Crystal & Space group & Case & experimental value & Method & Remark & Result \\
\hline
ordered AlAs0.2Sb0.8 & #160 & -1.6% equibiaxial strain in (0001) & - & hybrid DFT (HSE06) & - & calculated lowest direct band-gap energy E_dir 1.151 eV \\
La1 Si1 Zn1 & #194 & - & - & DFT (r2SCAN) & - & electrical resistivity at 300 K 54.6 μΩ-cm \\
Ti2CO & R3m & - & - & hybrid DFT (HSE06) & - & electronic density of states near the Fermi level (within about 0.2 eV) 0.114 states/eV per atom \\
ScAgO & P4/nmm & - & - & hybrid DFT (HSE06) & - & calculated band gap 0.00 eV \\
K2AuP & Cmcm & - & - & PBE0 & - & calculated band gap 1.93 eV \\
Ga2 Ni2 Sn1 & #164 & - & - & HSE03 & without LO-TO splitting & ω_max(Γ) 257 1/cm \\
spinel MgIn2Se4 & - & - & - & DFT (PBEsol) & - & formation enthalpy -0.70 eV/atom \\
Se2 Sn3 & #139 & - & - & rVV10 & without LO-TO splitting & ω_max(Γ) 124 1/cm \\
Pt1 S1 & #84 & -1.5% equibiaxial strain in (001) & Pt1 S1 (tetragonal, B17, P42/mmc): band gap 0.64 eV (polycrystal, thermal gap, p-type) & HISS+SOC & - & calculated band gap 1.90 eV \\
Pb1 Pd1 S4 & #12 & constrained to the PdSnS4 lattice & - & optB86b-vdW & doubtful: the gap is so narrow that the bands may be crossed or inverted & calculated lowest direct band-gap energy E_dir 0.508 eV \\
Al5 Ga1 & #65 & - & - & hybrid DFT (HSE06) & - & calculated band gap 0.00 eV \\
Hf5 Pd4 V1 & #65 & - & - & DFT (r2SCAN) & - & net spin moment 0.09 μ_B/atom \\